DFT results

At the r²SCAN level, GeC4 (#88) shows a density ρ of 5.11 g/cc, a signed distance to the hull of all other phases (positive above) of 687 meV/atom and an E_coh per atom of 6.18 eV/atom.
According to r²SCAN, NbBO4 (#141) has a density ρ of 5.23 g/cc, a signed distance to the hull of all other phases (positive above) of -53 meV/atom and an E_coh per atom of 6.80 eV/atom. Measurements on it find a density of 5.27 g/cm³ (zircon type, X-ray density).
At the r²SCAN level, YAl2Si2 (P-3m1) shows a density ρ of 3.31 g/cc, a signed distance to the hull of all other phases (positive above) of -15 meV/atom, an E_coh per atom of 4.55 eV/atom and a DOS at E_F of 0.31 per eV per atom.
According to r2SCAN+rVV10, BaPdP2 (Cmcm) has a density ρ of 5.38 g/cc, a signed distance to the hull of all other phases (positive above) of -22 meV/atom, an E_coh per atom of 4.43 eV/atom and a DOS at E_F of 0.19 per eV per atom.